First-principles data

DFT-r2SCAN gives Ru2V2CN3 in Cmmm an enthalpy of formation of -0.11 eV/atom.

DFT-PBEsol gives CoGa2 in Fddd an enthalpy of formation of -0.30 eV/atom.

DFT (LDA) predicts that In2Mg2O5 in P-3m1 (remark: doubtful: it includes the strain energy of another functional's geometry) has an enthalpy of formation of -2.29 eV/atom.

DFT-HSE06 predicts that BaSr2Cd3O6 in C2 has an enthalpy of formation of -1.83 eV/atom.

PET-MAD-S 1.6 (machine-learned potential) predicts that Li2CaAsP in I4mm has an enthalpy of formation of -0.99 eV/atom.

optPBE-vdW gives PtNi2Ge4 in R-3m an enthalpy of formation of -0.26 eV/atom.

In experiments on HfN (B1, Fm-3m), the formation enthalpy is -88.2 kcal/mol (298 K). vdW-DF-cx gives zinc-blende hafnium mononitride (remark: doubtful: it includes the strain energy of another functional's geometry) an enthalpy of formation of -1.62 eV/atom.

MACE-MPA-0 (machine-learned potential) predicts that Ba4PtTeI2 in P2/m has an enthalpy of formation of -1.41 eV/atom.

SCAN gives Sc2V2O7 in C2/m (spins ferromagnetic) (remark: doubtful: it includes the strain energy of another functional's geometry) an enthalpy of formation of -3.25 eV/atom.

TM gives Pb3MnBi2O9 in P-3m1 an enthalpy of formation of -1.23 eV/atom.

DFT-r2SCAN predicts that CsGeO6Br in P312 (remark: doubtful: two programs disagree under PBEsol) has an enthalpy of formation of -0.74 eV/atom.

MACE-MPA-0 (machine-learned potential) predicts that CaYIr2Ga in Imm2 has an enthalpy of formation of -0.73 eV/atom.

DFT-r2SCAN gives NbTiN in P4/nmm an enthalpy of formation of -0.95 eV/atom.

rVV10 predicts that C8H7SbO2 in P21 has an enthalpy of formation of -0.13 eV/atom.

PET-OMat-S (machine-learned potential) gives Fe2Ni5Pd5 in Pmm2 (ordered Pmm2 structure with 67% unlike-atom pairs) an enthalpy of formation of -0.04 eV/atom.

LAK gives GeSi5 in P3m1 (remark: doubtful: it includes the strain energy of another functional's geometry) an enthalpy of formation of 0.04 eV/atom.

r2SCAN+rVV10 predicts that Pb5GeO8 in P-1 has an enthalpy of formation of -1.38 eV/atom.

DFT-r2SCAN gives Be4HgTe5 in I-4m2 an enthalpy of formation of -0.37 eV/atom.

rMS-RPBEl predicts that LiZr4TiGe4 in P4/m (remark: doubtful: it includes the strain energy of another functional's geometry) has an enthalpy of formation of -0.77 eV/atom.

SevenNet-l3i5 (machine-learned potential) predicts that C14H12N2Se4 in P-1 (remark: doubtful: it includes the strain energy of another functional's geometry) has an enthalpy of formation of 0.01 eV/atom.

revTPSS gives V2SiGe in Pmmm (remark: doubtful: it includes the strain energy of another functional's geometry) an enthalpy of formation of -0.32 eV/atom.

DFT-PBEsol predicts that MgRh4Al3 in Cmmm has an enthalpy of formation of -0.99 eV/atom.

DFT-r2SCAN gives TaCo4Au in F-43m (moments aligned ferromagnetically) (remark: doubtful) an enthalpy of formation of -0.06 eV/atom.

DFT-HSE06 gives FeTe3 in P21/m (remark: doubtful: it includes the strain energy of another functional's geometry) an enthalpy of formation of 0.32 eV/atom.